Computed values

* Cmcm VB(010) on R-3m SrNiF6(11-20): r²SCAN+rVV10 shortest distance across the interface 1.83 Å, interfacial dipole energy -3.50 eV
* film of L21 Co₂MnAl(110) on half-Heusler LiAlSi(110): r²SCAN+rVV10 shortest distance across the interface 2.40 Å, interfacial dipole energy 0.85 eV
* P-6m2 WC(11-20) on P-31m CaSb2O6(10-11): r²SCAN+rVV10 shortest distance across the interface 1.93 Å, interfacial dipole energy 0.29 eV
* film of cubic LaRu₂(111) on tetragonal HgCdTe₂(001) [zincblende (100)]: r²SCAN+rVV10 shortest distance across the interface 2.63 Å, interfacial dipole energy -1.40 eV
* film of cubic YPd₃(111) on ε-ZnO₂H₂(010): r²SCAN+rVV10 shortest distance across the interface 2.25 Å, interfacial dipole energy 0.25 eV
* film of c-BN(110) on orthorhombic V₂MoO₈(010): r²SCAN+rVV10 shortest distance across the interface 1.48 Å, interfacial dipole energy 1.04 eV
* film of hexagonal chromium aluminum carbide (0001) on rhombohedral antimony telluride (0001): r²SCAN+rVV10 shortest distance across the interface 2.51 Å, interfacial dipole energy 0.47 eV
* film of cubic thorium mononitride (111) on hexagonal gallium nitride (0001)A: r²SCAN+rVV10 shortest distance across the interface 2.28 Å, interfacial dipole energy -2.31 eV
* film of orthorhombic yttrium monosilicide (111) on cubic SiGe(110): r²SCAN+rVV10 shortest distance across the interface 2.42 Å, interfacial dipole energy -1.38 eV
* film of orthorhombic zinc germanium nitride (010) on silica(101) [P4₁2₁2]: r²SCAN+rVV10 shortest distance across the interface 1.72 Å
* film of cubic cobalt monosilicide (111) on orthorhombic silver thiophosphate (110): r²SCAN+rVV10 shortest distance across the interface 2.12 Å, interfacial dipole energy 0.15 eV
* film of hexagonal NbAu₂(11-20) on rhombohedral SnSb₂Te₄(0001): r²SCAN+rVV10 shortest distance across the interface 2.66 Å, interfacial dipole energy 0.57 eV
* film of cubic YMg(100) on monoclinic ScAl₃N₄(010) [wurtzite (11-20)]: r²SCAN+rVV10 shortest distance across the interface 2.15 Å, interfacial dipole energy 0.16 eV
* film of trigonal zirconium ditelluride (0001) on rhombohedral bismuth selenide (0001): r²SCAN+rVV10 shortest distance across the interface 3.79 Å, interfacial dipole energy -0.10 eV
* Fd-3m Ge(111) on R-3m Bi2Se3(0001): r²SCAN+rVV10 shortest distance across the interface 2.55 Å
* film of hexagonal YCu₅(10-10) on cubic barium oxide (100): r²SCAN+rVV10 shortest distance across the interface 1.95 Å, interfacial dipole energy 2.52 eV
* film of cubic lanthanum antimonide (100) on monoclinic magnesium tungstate (11-1): r²SCAN+rVV10 shortest distance across the interface 2.31 Å, interfacial dipole energy -0.46 eV
* film of tetragonal molybdenum disilicide (001) on tetragonal potassium tetrachloroplatinate (111): r²SCAN+rVV10 shortest distance across the interface 2.17 Å, interfacial dipole energy 0.58 eV
* R-3c Ni3C(01-12) on Pnma SnS(100): r²SCAN+rVV10 shortest distance across the interface 2.17 Å, interfacial dipole energy 0.80 eV
* Pm-3m YMg(110) on F-43m ZnSe(110): r²SCAN+rVV10 shortest distance across the interface 2.78 Å, interfacial dipole energy -0.72 eV
* film of rhombohedral Ti₅Al₂C₃(0001) on cubic SiGe(110): r²SCAN+rVV10 shortest distance across the interface 2.46 Å, interfacial dipole energy -0.01 eV
* film of cubic PtSn₂(111) on rhombohedral SmSI(0001): r²SCAN+rVV10 shortest distance across the interface 3.93 Å, interfacial dipole energy 0.22 eV
* I4/mcm Pt3Ge(101) on P-3m1 BaMg2Sb2(0001): r²SCAN+rVV10 shortest distance across the interface 2.58 Å, interfacial dipole energy 1.83 eV
* film of cubic ScPd₃(100) on orthorhombic InGaN₂(100) [wurtzite (11-20)]: r²SCAN+rVV10 shortest distance across the interface 2.03 Å, interfacial dipole energy -0.22 eV
* P63/mmc Ru(0001) on P-3m1 CaMg2N2(0001): r²SCAN+rVV10 shortest distance across the interface 2.73 Å, interfacial dipole energy 2.14 eV
* film of cubic LaRu₂(110) on orthorhombic barium metaniobate (010): r²SCAN+rVV10 shortest distance across the interface 2.01 Å, interfacial dipole energy -0.69 eV
* film of bcc niobium(110) on hexagonal molybdenum diselenide (0001): r²SCAN+rVV10 shortest distance across the interface 2.60 Å, interfacial dipole energy 0.06 eV
* film of orthorhombic BaPd(010) on cubic zinc diselenide (100): r²SCAN+rVV10 shortest distance across the interface 2.49 Å, interfacial dipole energy -3.10 eV
* film of tetragonal Sr₂Nb₅O₉(001) on half-Heusler niobium iron antimonide (100): r²SCAN+rVV10 shortest distance across the interface 1.85 Å, interfacial dipole energy -0.36 eV
* Fm-3m Co(100) on R-3m MgCN2(01-12): r²SCAN+rVV10 shortest distance across the interface 2.06 Å, interfacial dipole energy 1.00 eV
* Cmcm ScSi(111) on P-3m1 ZrS2(0001): r²SCAN+rVV10 shortest distance across the interface 2.43 Å, interfacial dipole energy -1.26 eV
* film of cubic carbon(100) on tetragonal tin(IV) fluoride (001): r²SCAN+rVV10 shortest distance across the interface 2.56 Å